Calculated properties

crystal & symmetry & functional & remark & me* [m_0] \\
\hline
Fr2AsOCl5 & I4mm & LMBJ & - & 1.56 \\
Zn4Se2STe & I-42m & GGA-PBEsol & - & 0.10 \\
Ba₂AlO₃Br & #129 & HSE & - & 0.50 \\
HgMg₃Te₃Se & #160 & MS0 & doubtful & 0.16 \\
ordered InP₀.₈As₀.₂ & #44 & GGA-PBEsol & - & 0.03 \\
HgI₂Cl & #1 & SCAN+rVV10 & - & 0.77 \\
Y₂ScInN₄ & #25 & GGA-PBEsol & - & 0.27 \\
BaSrZrPdO₆ & #216 & GGA-PBEsol & doubtful & 0.38 \\
AuAlS₂ & #13 & r²SCAN+rVV10 & - & 0.28 \\
Ba3Ga3Ge2SbO14 & P321 & r²SCAN & - & 0.39 \\
LaGaSe₂ & #4 & AM05 & - & 0.33 \\
half-Heusler ZrRhBi & - & GGA-PBEsol & doubtful & 1.61 \\
Sr₃NF₃ & #11 & GGA-PBEsol & - & 0.44 \\
Y₃O₄Br & #123 & GGA-PBEsol & - & 0.40 \\
Na₂TlPS₄ & #121 & r²SCAN & - & 1.33 \\
Pb₄CdTe₅ & #87 & mBJ & - & 0.20 \\